Simulation summary

Q: What does PET-OMat-S (machine-learned potential) give for ScGaAl2N4 in Pm (-0.5% (100) biaxial strain)?
A: The volume is 12 Å³/atom.

Task: estimate the SCAN result for TlPN2 in Fd-3m (remark: doubtful: it includes the strain energy of another functional's geometry).
Answer: E_f -0.1 eV atom⁻¹

Task: estimate the GFN1-xTB (tight binding) result for wurtzite boron phosphide (+1.6% [11-20] uniaxial strain, lateral dimensions fixed).
Answer: energy relative to the unstrained structure 3.339 meV/atom and uniaxial stress (tension positive) 5.497 GPa

Task: estimate the PET-OMat-S+D3(BJ) (machine-learned potential) result for MgHf2O5 in Cmcm.
Answer: Hill-averaged shear modulus GH 63.58 GPa, aggregate Young's modulus Y (VRH) 167.9 GPa, isotropic Poisson ratio (VRH) 0.321, polycrystalline P-wave velocity 5.770 km s⁻¹, transverse sound velocity vt of the polycrystalline aggregate 2.965 km s⁻¹ and elastic Debye temperature θD 417.9 K

Task: estimate the HSE06 result for Mg2Cd3Se5 in R-3m (+3.6% shear strain between [1-100] and [11-20]) (remark: without LO-TO splitting).
Answer: highest optical phonon frequency at Γ 301 cm-1

Task: estimate the HSE06 result for Mg4SnTe5 in Immm.
Answer: theoretical VBM–CBM gap 0.2 eV

Q: What does PET-MAD-S 1.6 (machine-learned potential) give for magnesium metastannate in C2/m?
A: The volume is 12 Å³/atom.

Task: estimate the optB88-vdW result for SnGeSi4 in P3m1 (remark: doubtful: the gap is so narrow that the bands may be inverted).
Answer: conduction-band effective mass 0.28 mₑ

Q: What does rev-vdW-DF2 give for In2Al2AsSb3 in P-4m2?
A: The volume is 32 Å³/atom.

Q: What does PBEsol give for Lu2YAlO6 in R-3?
A: The elastic constant C33 is 208.7 GPa, the elastic constant C44 is 51.48 GPa, the isotropic Poisson ratio (VRH) is 0.280, the polycrystalline P-wave velocity is 5.631 km s⁻¹, the transverse sound velocity vt of the polycrystalline aggregate is 3.115 km s⁻¹ and the elastic Debye temperature θD is 448.9 K.

Q: What does WC give for AlRuPdIn in F-43m?
A: The E_f is -0.4 eV atom⁻¹.

Q: What does HSE06 give for δ-hafnium nitride?
A: The density of states within about 0.4 eV of the Fermi energy is 0.259 states/eV per atom and the maximum zone-centre vibrational frequency of the computational cell is 518.4 cm-1.